Computed values

Sc₃Cu₄ [I4/mmm, No. 139]
functional: r2SCAN meta-GGA
largest spin moment within a sphere: 0.30 μB

K₂Li₃I₅ [C2/m, No. 12]
functional: r2SCAN+rVV10
hole mass (at 11° from the normal to the ab plane): 0.70 m_e
hole mass (along b): 3.0 m_e
hole mass (at 11° from a): 3.9 m_e

Cs₂Tm₂HfTe₆ [C2/m, No. 12]
functional: r2SCAN+rVV10
electron mass (along b): 0.32 m_e
electron mass (at 4° from the normal to the bc plane): 0.65 m_e
electron mass (at 4° from c): 1.6 m_e

C₄H₆NiS₆ [P2₁/c, No. 14]
functional: r2SCAN+rVV10
field gradient Vzz (Ni): -16.5 ×10²¹ V/m²
field gradient's asymmetry (Ni): 0.61
quadrupole coupling size (Ni): 64.7 MHz
highest NQR line (Ni): 34.3 MHz

K₂SrP₂O₇ [P2₁/c, No. 14]
functional: HSE06 hybrid DFT
calculated least direct gap: 6.70 eV
calculated band gap with spin-orbit coupling: 6.70 eV

La₂NiPt₃Si₄ [P4̄m2, No. 115]
functional: r2SCAN meta-GGA
quadrupole coupling size (Ni): 0.312 MHz
highest NQR line (Ni): 0.156 MHz

KIrCl₆ [C2/c, No. 15]
functional: r2SCAN+rVV10
largest spin moment within a sphere: 0.85 μB
best other order less best altermagnet: -24 meV per magnetic atom

ScZrRuZn [F4̄3m, No. 216]
functional: r2SCAN meta-GGA
electrons per atom (filled shells, Zn 3d): 9.9
band centre from the Fermi level (filled shells, Zn 3d): -7.45 eV

Yb₂SnGe₂ [P4/mbm, No. 127]
functional: r2SCAN meta-GGA
mean Bader basin volume (Yb): 17.1 Å³
mean Bader basin volume (Sn): 30.0 Å³
mean Bader basin volume (Ge): 25.9 Å³

Na₅Ti₂F₁₃ [C2/m, No. 12]
functional: r2SCAN meta-GGA
mean electron mass: 14.00 electron masses

Ta₂NiPt [P4mm, No. 99]
functional: r2SCAN meta-GGA
permittivity at 633 nm (ε1): 6.5
permittivity at 633 nm (ε2): 28

La12Ga3N4 [Im-3m]
functional: r2SCAN+rVV10
energy of formation: -0.86 eV per atom

AgIn3As2S2 [P-4m2]
functional: r2SCAN+rVV10
energy of formation: -0.43 eV per atom

BiMg2IrO8 [Cmmm]
functional: r2SCAN meta-GGA
interband ε2 (3 eV): 8.4
interband ε2 (5 eV): 3.0

Ga₂TeSeS [Cc, No. 9]
functional: r2SCAN+rVV10
hole mass (at 20° from the normal to the ab plane): 0.84 m_e
hole mass (at 2° from [10−1]): 1.4 m_e
hole mass (along b): 1.4 m_e

Rh₄AuIn₅ [P4/mmm, No. 123]
functional: r2SCAN meta-GGA
nearest neighbours (Rh–In): 2.77 Å
nearest neighbours (Au–In): 2.97 Å

TlInNpCl₆ [P4₂nm, No. 102]
functional: HSE06 hybrid DFT
calculated least direct gap: 2.15 eV

C₁₆H₂₄Br₂N₄O₂S₂ [P1̄, No. 2]
functional: r2SCAN+rVV10 shifted to the HSE06 gap
onset of direct absorption at 1 per μm: 4.27 eV
calculated onset above band gap: 0.00 eV
onset of direct absorption at 10 per μm: 4.37 eV
direct absorption at 589 nm: 0.00 per μm
efficiency of an ideal solar cell 0.5 μm thick by direct absorption: 0.0 %

Sr₆Bi₂AsN [P2₁/c, No. 14]
functional: r2SCAN+rVV10
mean Bader charge (Sr): 1.37 e
mean Bader charge (Bi): -2.03 e
mean Bader charge (As): -2.07 e
mean Bader charge (N): -2.07 e

MgGaBi [F4̄3m, No. 216]
functional: r2SCAN+rVV10
electron density of states mass: 2.5 m_e
effective density of conduction states at 300 K: 9.7e+19 per cm³
distance to the next conduction band: 0.33 eV
hole mass: 0.099 m_e
hole density of states mass: 0.61 m_e
effective density of valence states at 300 K: 1.2e+19 per cm³

Zr₄CON₂ [P2/m, No. 10]
functional: r2SCAN meta-GGA
mean Bader basin volume (Zr): 11.8 Å³
mean Bader basin volume (C): 14.2 Å³
mean Bader basin volume (O): 12.0 Å³
mean Bader basin volume (N): 12.7 Å³

ScHf₂Pd₃ [P4/mmm, No. 123]
functional: r2SCAN meta-GGA
reflectance (450 nm): 21 %
reflectance (550 nm): 50 %
reflectance (633 nm): 62 %
reflectance (650 nm): 64 %

La₃Ga₄Si₂ [C2/m, No. 12]
functional: r2SCAN meta-GGA
shear modulus: 63.0 GPa
Young's modulus: 150 GPa
Poisson ratio: 0.19
density: 6.06 g/cm³
hydrostatic bulk modulus: 79.5 GPa
universal anisotropy index: 0.20

MnTiTe₃ [R3̄, No. 148]
functional: r2SCAN+rVV10
bulk modulus: 49 GPa